## Ca3AuSn3Ge2 (P-62m, #189), (10-10) surface plane, 19.6-Å-thick slab
rev-vdW-DF2 results
remark: doubtful: it includes the strain energy of another functional's geometry
surface energy per unit area: 0.65 J m-2

## Ti4Rh5Al (P4/mmm), (110) surface, 8.2 Å film
AM05 results
remark: doubtful: it includes the strain energy of another functional's geometry
surface energy per unit area: 2.33 J m-2